First-principles data

Crystal, Symmetry, Method, Volumetric mass density [g/cm3], Signed distance to the hull of all other phases (positive above) [meV atom⁻¹]
monoclinic PrBi3Se6, "P21/m, monoclinic", r²SCAN+rVV10, 7.34, 24